Computed values

Experiment gives bulk ZrS2 (1T, P-3m1) a band gap of 1.68 eV. The (001) surface of ZrS2 (space group P21/c) (15.6 Å film) was studied in HSE06@PBE, where its theoretical band gap Eg equals 1.93 eV.
The Cd_Li defect in LiAg3O2 (space group Ibam, no. 72) (1 out of 4) was studied in PET-OMat-S (machine-learned potential), where its energy of substitution equals 2.20 eV.
a LiMg2Ga(110) slab (space group Fm-3m, no. 225) (9.2 Å slab) was studied in DFT-LDA, where its WF equals 3.99 eV.
Within PBE+D4, the Sr_La defect in hexagonal lanthanum oxide (doped with 16.7% strontium) is found to have a total magnetization of the cell of 1 μB and a largest on-site spin moment of 0.127 μB.